Calculated properties

ZrSi3C4 (Pm), at 3 GPa
functional: DFT-PBEsol
average DOS within approximately ±0.2 eV of the Fermi level: 0.243 states/eV per atom

In2BAlSbAs3 (Cm)
functional: DFT-PBEsol
average DOS within approximately ±0.2 eV of the Fermi level: 0.109 states/eV per atom

VNbTa (Imma), (001) plane strained biaxially by -2.25%
functional: DFT-PBE
remark: doubtful: the average over energy may be far from the value at the Fermi level itself, and can even change the other way
average DOS within approximately ±0.2 eV of the Fermi level: 0.983 states/eV per atom

Nb2AsP (Imm2), +4.5% shear strain between [010] and [100]
functional: DFT-PBE
remark: doubtful
average DOS within approximately ±0.2 eV of the Fermi level: 0.174 states/eV per atom
average Fermi velocity: 3.029 10⁵ m/s

Hf2SSeTe2 (P3m1)
functional: rev-vdW-DF2
remark: doubtful
average DOS within approximately ±0.2 eV of the Fermi level: 0.382 states/eV per atom

TiSSe, free-standing 2D crystal, uniaxially strained in-plane by +1.5%, normal to a shortest lattice vector
functional: WC
average DOS within approximately ±0.2 eV of the Fermi level: 0.250 states/eV per atom

C15 W2Zr, +1.2% axial strain in the [111] direction
functional: PW91
average DOS within approximately ±0.2 eV of the Fermi level: 0.470 states/eV per atom
E_strained − E_unstrained: 1.977 meV atom⁻¹
stress along the uniaxial loading direction (positive for tension): 2.891 GPa

Fe2PCl, sheet, -1% uniaxial strain along a shortest lattice vector
functional: DFT-PBEsol
remark: doubtful: the cells may differ in a second way, such as a distortion that only some of them made, so their differences needn't come from the stated change
average DOS within approximately ±0.2 eV of the Fermi level: 0.731 states/eV per atom
spin polarisation of the electronic states near the Fermi level: -7.40 %
largest single-site spin moment (m_max): 2.141 Bohr magnetons
E_strained − E_unstrained: -2.419 meV atom⁻¹
uniaxial stress (tension positive): 1.196 N/m

Hf3Cu4Ge2 (P-62m), +3.6% uniaxial strain along [11-20]
functional: DFT (r2SCAN)
average DOS within approximately ±0.2 eV of the Fermi level: 0.351 states/eV per atom
E_strained − E_unstrained: 9.709 meV atom⁻¹
stress along the uniaxial loading direction (positive for tension): 5.429 GPa

V2TaWC4 (C2/m)
functional: LDA (VWN)
average DOS within approximately ±0.2 eV of the Fermi level: 0.442 states/eV per atom

Ru3PdGe2Si2 (Pm)
functional: DFT-PBE
average DOS within approximately ±0.2 eV of the Fermi level: 0.442 states/eV per atom

MnCu3KS4 (P-43m), (001) plane strained biaxially by +0.75%
functional: DFT-PBEsol
average DOS within approximately ±0.2 eV of the Fermi level: 0.578 states/eV per atom
spin polarisation of the electronic states near the Fermi level: 100 %
largest single-site spin moment (m_max): 2.569 Bohr magnetons
E_strained − E_unstrained: 0.205 meV atom⁻¹
half-trace of the in-plane stress tensor (compression negative): 0.222 GPa

CdSnS2 (P4/mmm)
functional: DFT-PBEsol
average DOS within approximately ±0.2 eV of the Fermi level: 0.190 states/eV per atom
average Fermi velocity: 6.655 10⁵ m/s

AlTlNa2Cl6 (P4/mmm)
functional: DFT (LDA)
average DOS within approximately ±0.2 eV of the Fermi level: 0.081 states/eV per atom

ZrSrSb2 (R-3m), constrained to the SrZrBi2 lattice
functional: DFT-PBEsol
average DOS within approximately ±0.2 eV of the Fermi level: 0.253 states/eV per atom
average Fermi velocity: 5.552 10⁵ m/s

CoCu2In (P4mm)
functional: WC
average DOS within approximately ±0.2 eV of the Fermi level: 0.696 states/eV per atom
average Fermi velocity: 3.394 10⁵ m/s
spin polarisation of the electronic states near the Fermi level: -22.01 %
largest single-site spin moment (m_max): 0.596 Bohr magnetons

Ga2S2Se (P-3m1), at a pressure of 4 GPa
functional: RPBE
average DOS within approximately ±0.2 eV of the Fermi level: 0.405 states/eV per atom

gamma-CuTi
functional: revPBE
average DOS within approximately ±0.2 eV of the Fermi level: 0.624 states/eV per atom

D022 Al3Ta
functional: optB88-vdW
average DOS within approximately ±0.2 eV of the Fermi level: 0.155 states/eV per atom
average Fermi velocity: 3.350 10⁵ m/s

C1b MnNiSb
functional: DFT-PBE
average DOS within approximately ±0.2 eV of the Fermi level: 0.254 states/eV per atom
average Fermi velocity: 7.875 10⁵ m/s
spin polarisation of the electronic states near the Fermi level: 94.44 %
largest single-site spin moment (m_max): 3.687 Bohr magnetons
lab value: ordered moment 3.85 μB (half-Heusler, for Mn, spin moment only, XMCD sum rules)

W4ZrHf (F-43m), (001) plane strained biaxially by +4.5%
functional: TPSS
average DOS within approximately ±0.2 eV of the Fermi level: 0.474 states/eV per atom

NbAl3C4 (Cmmm)
functional: DFT (LDA)
average DOS within approximately ±0.2 eV of the Fermi level: 0.519 states/eV per atom

WNb (Cmmm), constrained to the VW lattice
functional: DFT-PBE
average DOS within approximately ±0.2 eV of the Fermi level: 0.494 states/eV per atom
average Fermi velocity: 9.232 10⁵ m/s

NbZrHfSe6 (P3m1)
functional: r²SCAN+rVV10
average DOS within approximately ±0.2 eV of the Fermi level: 0.304 states/eV per atom